Calculated properties

* monoclinic Hf3TiN4Br4 (No. 6): DFT-LDA (remark: doubtful: it includes the strain energy of another functional's geometry) mixing energy relative to TiNBr and HfNBr in the R-3m structure 13.30 meV/atom